Simulation summary

Within DFT-r2SCAN, Ni1 Pt2 Sc3 (P-3m1, No. 164) is found to have a CIELAB lightness L* of 70, a redness (a*) of 7, a b* of 20 and a CIE 1976 a,b chroma of 21.
Within DFT-r2SCAN, Al1 Ge1 Pr1 (I4_1md, No. 109) is found to have a CIELAB lightness L* of 76, a redness (a*) of 0.00, a b* of 6 and a CIE 1976 a,b chroma of 6.
Ir5 Nb6 Ru1 (C2/m, No. 12) was studied in DFT-r2SCAN, where its CIELAB lightness L* equals 81, its redness (a*) equals -2, its b* equals -3 and its CIE 1976 a,b chroma equals 4.
BaPd4As2 (Cmmm) was studied in DFT-r2SCAN, where its CIELAB lightness L* equals 73, its redness (a*) equals -1, its b* equals 2 and its CIE 1976 a,b chroma equals 2.
Within DFT-r2SCAN, Ag3 Ga8 Sr3 (Immm, No. 71) is found to have a CIELAB lightness L* of 81, a redness (a*) of 1, a b* of -1 and a CIE 1976 a,b chroma of 2.
Within DFT-r2SCAN, In3 La2 Sc1 (P4/mmm, No. 123) is found to have a CIELAB lightness L* of 80, a redness (a*) of -1, a b* of 3 and a CIE 1976 a,b chroma of 3.
Within r2SCAN+rVV10, Ge1 In4 S3 (Pmmn, No. 59) is found to have a CIELAB lightness L* of 66, a redness (a*) of -1, a b* of -3 and a CIE 1976 a,b chroma of 3.
Within DFT-r2SCAN, Be15 Cu8 Ta6 (Fm-3m, No. 225) is found to have a CIELAB lightness L* of 80, a redness (a*) of 0.00, a b* of 5 and a CIE 1976 a,b chroma of 5.